HSE06 predicts that a near-interface Ga vacancy, Al2O3 on As-terminated (001) In0.5Ga0.5As (8.4 Å from interface 2 on the In0.5Ga0.5As side, lower As-terminated In0.5Ga0.5As (001) abutting Al2O3, 4×As coordination) (remark: one site in one model; this method missed its lab check) has an effective correlation energy U (negative for negative-U behavior), charge state -2 of 0.43 eV.

HSE06 (relaxed in HSE06) predicts that self-trapped holes (a peroxide at charge +2) in amorphous Ga-Zn oxide (Ga:Zn = 1:1) (on atoms within a few Å of an O site at the VBM, initially bonded to Ga (1.85 Å), Zn (1.92 Å) and Zn (2.04 Å)) (remark: a learned potential made the glass; not checked against measurements, and a related check on crystals missed; one site in one model; a lower form of another sort isn't counted) has an effective electron correlation energy (U) of -1.02 eV.

HISS gives a C vacancy near the interface of SiO2 on the polar faces of 4H-SiC (model 3) (Si-coordinated site (CN = 4) in 4H-SiC, d = 3.8 Å from interface 1, (0001) Si face in contact with SiO2) (remark: one site in one model; the same calculation in HSE06 missed its lab check) an effective correlation energy U (negative for negative-U behavior), charge state +1 of 0.17 eV, an effective correlation energy U (negative for negative-U behavior), charge state 0 of 1.33 eV and an effective correlation energy U (negative for negative-U behavior), charge state -1 of 0.04 eV.

HSE06 gives Mg on Hf's site near the interface of monoclinic HfO2(001) on amorphous SiO2 (interface 2, 1.2 Å deep in monoclinic HfO2, 7 bonds to O) (remark: one site in one model; involves a charge at which the stack's own anions bond to each other; this method missed its lab check) an effective correlation energy U (negative for negative-U behavior), charge state +1 of -0.49 eV, an effective correlation energy U (negative for negative-U behavior), charge state 0 of 0.61 eV and an effective correlation energy U (negative for negative-U behavior), charge state -1 of 0.03 eV.

HSE06 gives a Ga vacancy near the interface of SiO2 on polar Al0.25Ga0.75N (0.8 Å into the Al0.25Ga0.75N from interface 1, the metal face, (0001), of Al0.25Ga0.75N against SiO2, at a site bonded to 3 N + 1 O) (remark: one site in one model; the defect moves or rebonds away from this site; includes a wider rearrangement of the stack; not converged with the cell's size; this method missed its lab check) an effective correlation energy U (negative for negative-U behavior), charge state +3 of 1.94 eV and an effective correlation energy U (negative for negative-U behavior), charge state +2 of 0.31 eV.

TASK predicts that N replacing Si near the interface of SiO2 on Si(001) (Si side of interface 1, 8.9 Å in, site bound to 4 Si) (remark: one site in one model; the same calculation in HSE06 missed its lab check) has an effective correlation energy U (negative for negative-U behavior), charge state 0 of 0.71 eV.

HISS gives a Ga vacancy near the interface between Al2SiO5 and GaN(0001) (1.5 Å into GaN from interface 2, N-polarity (000-1) face of GaN touching Al2SiO5, 4 bonds to N) (remark: one site in one model; the same calculation in HSE06 missed its lab check) an effective correlation energy U (negative for negative-U behavior), charge state -1 of 0.65 eV.

TASK predicts that oxygen vacancy near the interface of (0001)-oriented GaN with HfO2 (amorphous HfO2 on GaN(000-1) (N face), interface no. 2, 3.5 Å from the interface into the HfO2, site with 4 Hf nearest neighbours) (remark: one site in one model; includes a wider rearrangement of the stack; a nearby site is lower; a lower state of another sort isn't counted; not converged with the cell's size; a lower structure may be missing; the same calculation in HSE06 missed its lab check) has an effective correlation energy U (negative for negative-U behavior), charge state +1 of -1.20 eV.